Computed values

Formula	Space group	Case	Functional	Remark	Result
bare Ru(0001)	-	reaction HfCl4 → HfCl3* + Cl* at a full inhibitor layer of benzenethiol (bound by PhSH → C6H5* + S* + ½ H2; 1.9 per nm²), less one molecule per cell,, 1.57 nm² cell	r2SCAN+rVV10	-	Bader partial charge on the reacting Hf atom in the transition-state structure 2.09 e; Bader partial charge on the reacting Cl atom in the transition-state structure -0.52 e
tetragonal P42/nmc Hf0.5Zr0.5O2 co-doped with Ta on 3.12% of cation sites and N on 1.56% of anion sites	-	σ = 0, single SQS configuration, Zr16Hf15TaO63N	PBEsol	not checked against measurements	direction-averaged optical permittivity 5.47
grain-boundary O in fcc Cu (Σ19 symmetric tilt, (331) plane, [1-10] axis)	-	one solute per 1.11 nm² of boundary area	PBEsol	only its sign in r2SCAN was checked against measurements	Rice-Wang change in work of separation per solute atom, solute at its most stable site on either fracture surface (negative if embrittling) -1.18 eV
the aqueous half-reaction [SnCl2(H2O)4]²⁺ + 2 e⁻ ⇌ [SnCl2(H2O)2] + 2 H2O	-	-	PBE0-D3(BJ)/SMD//B3LYP-D4 with 12 explicit outer waters	the method's mean absolute error on like measurements is 0.19 V	E° vs SHE 0.24 V
gas-phase reaction HfCpCl3 + Si(CH3)(OSiH3)3 → Hf(CH3)CpCl2 + SiCl(OSiH3)3	-	second reactant: a molecular model of a methyl; surface modeled: a low-k organosilicate	ωB97X-D3(BJ)	-	reaction entropy change ΔS at 298 K and a pressure of 1 bar 22.7 J/(mol K); ZPE contribution to the enthalpy of reaction -5.7 kJ mol⁻¹
reaction Ni(dmap)2(g) + SiH4(g) → NiSi(s) + 2 CH3N(CH3)CH2C(CH3)O(g) + 3 H2(g)	-	dmap: 1-dimethylamino-2-propoxide	optB88-vdW//rev-vdW-DF2	this method missed its lab check, putting depositions too far uphill	electronic contribution to the reaction energy 0.09 eV; reaction free energy ΔG(T = 200 °C, pi = 1 bar for each gas) -2.66 eV; reaction free energy ΔG(T = 300 °C, pi = 1 bar for each gas) -3.15 eV; reaction free energy ΔG(T = 400 °C, pi = 1 bar for each gas) -3.65 eV
the gas-phase ion-pair formation e⁻ + Si(iBu)Cl2 → Si(iBu)Cl⁺ + Cl⁻ + e⁻	-	-	B2GP-PLYP-D3(BJ)//ωB97X-D3(BJ)	not checked against measurements	thermochemical threshold Eth(0 K) 7.93 eV
individual Cl atom on the (111) surface of Ag	-	-	r2SCAN+rVV10	-	shortest distance to an Ag atom at the transition state of the lowest-barrier hop 2.56 angstrom; zTS − z_top(clean) for the lowest-barrier hop 2.07 angstrom; q_Bader at the saddle point of the easiest hop -0.57 e; size of the adatom's Hirshfeld spin moment at the activated state of the easiest hop 0.00 Bohr magnetons
MoSi2	I4/mmm	free-standing wire, 1.28 nm across and running along [001],, longitudinal transport at 300 K, one 75-atom Mo25Si50 unit per period	r2SCAN	not checked against measurements; magnetic here, unlike the bulk, perhaps spuriously; functionals differ widely on its moments; its moments gain little, and may vanish with more k-points; the k-mesh may miscount a channel	conductance in the ballistic limit (Fermi energy shifted by -0.2 eV) 8.37 G₀; conductance in the ballistic limit (Fermi energy shifted by -0.1 eV) 6.35 G₀; conductance in the ballistic limit (Fermi energy shifted by +0.1 eV) 6.76 G₀; conductance in the ballistic limit (Fermi energy shifted by +0.2 eV) 6.77 G₀
the gas-phase protolysis TaF5 + CH3OH → Ta(CH3O)F4 + HF	-	-	PBE0-D3(BJ)//ωB97X-D3(BJ)	the same calculation in ωB97M-V missed its lab check on activation energies; the saddle lies below the separated products	298 K activation enthalpy for the singlet channel measured from the separated-reactant asymptote -9.9 kJ mol⁻¹
a-Al2O3 on a-InGaZn4O7	-	O atom (bonded to 2 Al at 1.84 to 1.89 Å and 1 Zn at 1.87 Å; 3.2 Å from the defect's centre; 0.3 Å into the amorphous Al2O3 from the interface) at C on O's site with added H (charge +3; 1.8 Å into the amorphous InGaZn4O7 from the interface) in a stack	r2SCAN ΔSCF on HSE06 geometries	atoms' shifts narrowly missed their lab check; one small model of the interface; includes a wider rearrangement of the stack; a lower structure may be missing	O 1s core-level shift relative to the same atom in the defect-free structure 0.29 eV
gaseous InH2I	-	name: dihydridoiodoindium	B2GP-PLYP-D3(BJ)//ωB97X-D3(BJ)	not checked against measurements; probably a little low, as the bonds to iodine come out too short	VEA 0.50 eV; vertical detachment energy of the anion 1.96 eV
a-InGaZnO4 model prepared by cooling at 270 K/ps	-	O atom (bonded to 1 In, 1 Ga and 1 Zn; 2.67 Å from the defect) at an O vacancy (charge +2; the missing O was bonded to 2 In and 2 Zn; nearest metals In at 2.2 Å, In at 2.4 Å, Zn at 2.7 Å, Zn at 2.9 Å and Zn at 3.1 Å)	HSE06 on r2SCAN geometries	such values missed their lab check; a learned potential made the glass	¹⁷O C_Q 6.18 MHz
non-crystalline In–Ga–Zn oxide with [In]:[Ga]:[Zn] = 1:3:6	-	O atom (bonded to 1 In, 2 Ga and 1 Zn; 2.83 Å from the defect) at interstitial H (charge -1; as H on metal; nearest metals Ga at 1.6 Å, Zn at 2.0 Å, Zn at 2.1 Å, Zn at 3.2 Å and Zn at 3.3 Å)	r2SCAN	such values missed their lab check; a learned potential made the glass; usually not the lowest form at this charge	¹⁷O C_Q 3.15 MHz; asymmetry parameter η of the electric field gradient tensor 0.24
Si cluster model SiH(SiH3)2-H undergoing Si-H oxidation by HOCl in water	-	one-step oxidation pathway at c_etchant = 1 M, model with 3 additional explicit H₂O	LC-ωPBE-D3(BJ)/SMD//B3LYP-D4	this method missed its lab check	relative Gibbs energy of the pre-reactive complex (25 °C, separated reactants as zero) 28.8 kJ mol⁻¹; Gibbs energy of the transition state relative to the separated reactants (Si-O forms, H-O forms, Si-H breaks, O-Cl breaks and 2 H transfers, 25 °C) 173.2 kJ/mol; ΔGPC relative to isolated reactants (T = 25 °C) -322.1 kJ mol⁻¹
formation of [Ni(C7H6N2)(H2O)5]²⁺ from [Ni(H2O)6]²⁺ and C7H6N2 in aqueous solution with release of H2O	-	ligand, in any protonation state: benzimidazole	r2SCAN-D4/SMD//B3LYP-D4 with 12 explicit outer waters	the same calculation in ωB97M-V/SMD missed its lab check; the method's mean absolute error on like measurements is 1.9 log units	log10 K_assoc at T = 25 °C 4.4